Compound	Case	Functional	Remark	Result
threefold-coordinated Si atom with one dangling bond and three Si neighbours, near the interface between Al2O3 and Si(001)	0.5 Å into the Si from interface 2, the lower (001) face of Si against Al2O3, total charge 0, reaction: Si• + HF → Si-F + H	r²SCAN+rVV10	one path at one site in one model; the released atom ends up bonded, not free; an end point may not be fully relaxed; the path dips below its end; the products have a lower arrangement; not checked against measurements	energy of the final state relative to the neutral dangling bond alone and HF in the gas -0.76 eV
reaction Rh(CH3C(O)CHC(CH2)O)(CO)2* → Rh(CO)2* + CH3C(O)CHC(CH2)O* on Si-terminated MnP-type RhSi(011) (axes b < a < c)	-	harmonic transition-state theory on rev-vdW-DF2	this method missed its lab check on barriers; only an estimate, as no saddle converged	log10 of the forward rate constant in s⁻¹ (200 °C) 12.1; log10 of the forward rate constant in s⁻¹ (300 °C) 12.2; log10 of the forward rate constant in s⁻¹ (400 °C) 12.3; log10 of the backward rate constant in s⁻¹ (300 °C, per site at unit coverages) 2.9
gas-phase reaction Al(N(CH3)2)2(dmap) → Al(N(CH3)2)2 + dmap	dmap: 1-dimethylamino-2-propoxide	optB88-vdW//PBE0-D3(BJ)	not checked against measurements	reaction enthalpy at 298 K 499.7 kJ/mol
a 4-atom Ru cluster on monolayer WSe2	unreacted with the surface	HSE06+D3(BJ)//r²SCAN+rVV10	the same calculation in r2SCAN+rVV10 missed its lab check	energy of the heaped or upright form less the flat-lying form -0.25 eV